Calculated properties

[r²SCAN+rVV10] hexagonal SnMoS4 [P-6m2] (remark: doubtful: the gap is so narrow that the bands may be inverted): directionally averaged hole effective mass (harmonic mean) = 0.940 m0
[PBE+SOC] tetragonal Mg2HgZnO4 [P4mm], shear strain of +1.2% between the [110] and [001] directions (remark: doubtful): DOS within ~0.2 eV of E_F = 0.032 states/eV per atom
[r²SCAN] MoReTe4, two-dimensional (2D) nanosheet, uniaxial strain of +2.4% parallel to the shortest primitive vector: theoretical band-gap energy = 0.00 eV
[SCAN] cubic Li2NdIn [Fm-3m] (remark: not the ground state): E_f = -0.38 eV atom⁻¹
[GGA-PBEsol] trigonal Cu2GaAlO4 [P-3m1], [0001] axis strained uniaxially by -1%: E_strain = 1.636 meV per atom, stress along the uniaxial loading direction (positive for tension) = -4.848 GPa
[GGA-PBE] hexagonal ordered Na0.5Li0.5Te [P63/mmc], -1.5% (0001) biaxial strain: mean atomic volume = 28.1 Å³ per atom
[GGA-PBEsol] cubic Pb2TiMoO6 [Fm-3m] (remark: doubtful): electron spin polarization in an energy window around E_F = 10.05 %, largest atomic spin magnetic moment = 0.258 μ_B
[PET-MAD-S 1.6 (machine-learned potential)] trigonal In4ScAlN6 [P3m1]: modulus of rigidity (Hill average) = 57.96 GPa, E_VRH = 153.7 GPa, elastic stiffness constant C11 = 229.7 GPa, elastic stiffness constant C12 = 108.8 GPa, elastic stiffness constant C13 = 100.8 GPa, elastic stiffness constant C33 = 245.4 GPa